Calculated properties

amorphous InGaZnO_x (In/Ga/Zn molar ratio 1/3/2), O atom (bonded to 3 Ga; 3.02 Å from the defect) at an O vacancy (charge +2; the missing O was bonded to 1 In, 1 Ga and 2 Zn; nearest metals Ga at 1.9 Å, Zn at 2.3 Å, Zn at 2.3 Å, In at 2.8 Å and Zn at 3.4 Å) | r2SCAN (remark: such values missed their lab check; a learned potential made the glass) | C_Q (e²qQ/h) of ¹⁷O 6.20 MHz | quadrupolar asymmetry 0.34
amorphous InGaZnO_x (In/Ga/Zn molar ratio 1/1/2), O atom (bonded to 2 In and 2 Zn; 3.38 Å from the defect) at an O vacancy (charge 0; the missing O was bonded to 2 In and 2 Zn; nearest metals Zn at 1.6 Å, In at 1.9 Å, In at 2.4 Å, Zn at 2.6 Å and Ga at 3.3 Å) | HSE06 on r2SCAN geometries (remark: such values missed their lab check; a learned potential made the glass; the sign means little, as η is near 1) | C_Q (e²qQ/h) of ¹⁷O 1.78 MHz
amorphous InGaZnO_x (In/Ga/Zn molar ratio 2/1/1), O atom (bonded to 1 In, 2 Ga and 1 Zn; to 2 Ga and 1 Zn without the defect; 3.09 Å from the defect) at interstitial H (charge +1; as a hydroxyl; nearest metals Ga at 2.4 Å, Ga at 2.6 Å, Ga at 2.8 Å, In at 3.1 Å and Zn at 3.1 Å) | r2SCAN (remark: such values missed their lab check; a learned potential made the glass) | C_Q (e²qQ/h) of ¹⁷O -3.75 MHz | quadrupolar asymmetry 0.17
a-GaZnO (Ga:Zn = 1:2), O atom (bonded to 2 Ga and 1 Zn at 1.88 to 1.95 Å), quenched sample no. 5, free of defects | HSE06 on r2SCAN geometries (remark: such values missed their lab check; a learned potential made the glass) | C_Q (e²qQ/h) of ¹⁷O 5.05 MHz
amorphous In-Ga-Zn oxide (In:Ga:Zn = 3:2:1), O atom (bonded to 2 In, 1 Ga and 1 Zn; to 1 In, 1 Ga and 1 Zn without the defect; 3.93 Å from the defect) at an O vacancy with one H 2.3 Å away (charge -1; as H on metal; the missing O was bonded to 2 In and 2 Ga; the metals nearest to the vacant site are In at 1.8 Å, Ga at 2.2 Å, In at 2.4 Å, Ga at 2.4 Å and In at 2.8 Å) | r2SCAN (remark: such values missed their lab check; a learned potential made the glass; metals trap two of the electrons, and in HSE06 such forms are almost never as stable as charge +1) | C_Q (e²qQ/h) of ¹⁷O -2.45 MHz | quadrupolar asymmetry 0.59
a-GaZnO (Ga:Zn = 5:1), O atom (bonded to 2 Ga and 1 Zn; 3.00 Å from the defect) at an O vacancy (charge 0; the missing O was bonded to 2 Ga and 1 Zn; nearest metals Ga at 1.3 Å, Zn at 1.8 Å, Ga at 2.4 Å, Ga at 2.9 Å and Zn at 3.5 Å) | LAK on r2SCAN geometries (remark: such values missed their lab check; a learned potential made the glass) | C_Q (e²qQ/h) of ¹⁷O 4.93 MHz
amorphous InGaZnO_x (In/Ga/Zn molar ratio 1/2/1), O atom (bonded to 2 Ga and 1 Zn; to 2 Ga and 2 Zn without the defect; 2.85 Å from the defect) at interstitial H (charge -1; as a hydroxyl; nearest metals Zn at 2.3 Å, Zn at 2.4 Å, Ga at 2.6 Å, Zn at 2.8 Å and Ga at 3.1 Å) | HSE06 on r2SCAN geometries (remark: such values missed their lab check; a learned potential made the glass; metals trap two of the electrons, and in HSE06 such forms are almost never as stable as charge +1) | C_Q (e²qQ/h) of ¹⁷O 5.47 MHz
amorphous InGaZnO_x (In/Ga/Zn molar ratio 2/3/1), O atom (bonded to 1 In and 2 Ga at 1.88 to 2.08 Å), quenched sample no. 4, free of defects | HSE06 on r2SCAN geometries (remark: such values missed their lab check; a learned potential made the glass) | C_Q (e²qQ/h) of ¹⁷O 5.37 MHz
amorphous In-Ga oxide (In:Ga = 2:1), O atom (bonded to 2 In and 2 Ga at 1.85 to 2.34 Å), defect-free, quenched sample 6 | r2SCAN (remark: such values missed their lab check; a learned potential made the glass) | C_Q (e²qQ/h) of ¹⁷O 3.50 MHz | quadrupolar asymmetry 0.46
amorphous InGaZnO_x (In/Ga/Zn molar ratio 1/4/1), O atom (bonded to 2 In and 1 Ga; 3.12 Å from the defect) at an O vacancy (charge +2; the missing O was bonded to 2 Ga and 2 Zn; nearest metals Ga at 2.0 Å, Zn at 2.4 Å, Ga at 2.8 Å, Zn at 2.9 Å and Zn at 3.3 Å) | r2SCAN (remark: such values missed their lab check; a learned potential made the glass) | C_Q (e²qQ/h) of ¹⁷O 5.73 MHz | quadrupolar asymmetry 0.61
a-InGaO (In:Ga = 1:1), O atom (bonded to 1 In and 2 Ga; 2.89 Å from the defect) at an O vacancy (charge +2; the missing O was bonded to 1 In and 2 Ga; nearest metals Ga at 1.8 Å, Ga at 2.3 Å, In at 2.5 Å, In at 3.1 Å and In at 3.4 Å) | r2SCAN (remark: such values missed their lab check; a learned potential made the glass) | C_Q (e²qQ/h) of ¹⁷O 5.65 MHz | quadrupolar asymmetry 0.20
amorphous InGaZnO_x (In/Ga/Zn molar ratio 2/1/3), O atom (bonded to 3 In and 1 Zn; 3.56 Å from the defect) at an O vacancy holding one H (charge +1; as H on metal; the missing O was bonded to 2 In and 2 Zn; nearest metals Zn at 2.0 Å, In at 2.3 Å, In at 2.3 Å, Zn at 3.0 Å and Zn at 3.1 Å) | LAK on r2SCAN geometries (remark: such values missed their lab check; a learned potential made the glass) | C_Q (e²qQ/h) of ¹⁷O 3.32 MHz